First-principles data

We ran r²SCAN on Pd(i) in Al5Y3O12 garnet (remark: the spin is unsure; a lower state may be missing) and found that its unpaired electrons (charge +4) is 0.0, its unpaired electrons (charge +3) is 1, its unpaired electrons (charge +2) is 0.0, its unpaired electrons (charge +1) is 1, its unpaired electrons (charge 0) is 0.0 and its local moment on the Pd atom (charge +3, in its PAW sphere) is 0.56 μB.
We ran r²SCAN+rVV10 on an N atom (in C7H11NZr; bonded to 2 C and Zr, and to Hf of the surface) of the adsorbed product of the step O-H* + O-Zr(C5H5)(NMe2)2* → (O)2Zr(C5H5)(NMe2)* + HNMe2 (earlier: ZrCp(NMe2)3 binds at O-H and loses NMe2 as HNMe2) on HfO2(-111) (monoclinic, hydroxylated, 2.3 terminal OH nm⁻² + 2.3 bridging OH nm⁻²) (coverage 0.76 × 10¹⁴ cm⁻²) (remark: the product may have lower forms) and found that its shortest bond length N-C is 1.46 Å, its longest bond length N-C is 1.47 Å, its bond length N-Zr is 2.29 Å, its bond length N-Hf (to the surface) is 2.32 Å and its height above the adsorbate-free surface's top heavy atom is 0.7 Å.
When the Nb(Zr)–v(O) complex in m-ZrO2 (lowest-energy configuration for each charge state) is calculated with r²SCAN (remark: not checked against measurements), the relaxation volume (charge 0) is -3.5 Å³.
We ran LDA on tetragonal (P42/nmc) HfO2 with Al on 9.38% of the cation sites and V on 9.38% of the cation sites (stress-free, one quasi-random Hf26Al3V3O64 cell) (remark: the same calculation in r2SCAN+rVV10 missed its lab check; the tetragonal cell is distorted, and is tetragonal only on average) and found that its energy relative to the polar Pca21 phase is -31.3 meV per formula unit.
We ran r²SCAN on HSE06 geometries on the B(Si)–F(O) complex in sinoite (Si2N2O) (charge -1, spin 1/2, about C1 symmetry, nucleus: N with 3 Si at 1.69 to 1.79 Å, 1.79 Å from the atom with the most spin) (remark: this charge is never the stable one; in a test radical the isotropic part was over 25% off the all-electron value) and found that its isotropic ¹⁴N hyperfine coupling a is 11.2 MHz and its axial ¹⁴N hyperfine coupling b (A∥ = a + 2b) is 1.27 MHz.
When the Si(Al)–Te(As) complex in cubic AlAs (lowest-energy configuration for each charge state) is calculated with r²SCAN (remark: the pair may not be bound; not checked against measurements), the transition level above valence band (+2/0) is 1.08 eV, the pressure coefficient of the transition level's height above the valence band (+2/0) is -2 meV/GPa and the pressure coefficient of the transition level's depth below the conduction band (+2/0) is -17 meV/GPa.
When Co_i in amorphous ZrSiO4 (defect charge +2, ensemble average over cells) is calculated with r²SCAN (remark: a learned potential made the glass), the Bader charge of Co (at the start of migration) is 1.35 e, the net spin moment (at the start of migration) is 3 μB, the distance from Co to its nearest atom (at the start of migration) is 1.88 Å and the strain energy of the glass (at the start of migration) is 2.15 eV.
We ran rev-vdW-DF2 on SiFI3 adsorbed on Co/Si-terminated CoSi2(110) and found that its shortest bond from adsorbate I to surface Co is 2.69 Å, its F-Si bond length within the adsorbate is 1.60 Å and its longest Si-I bond length within the adsorbate is 2.50 Å.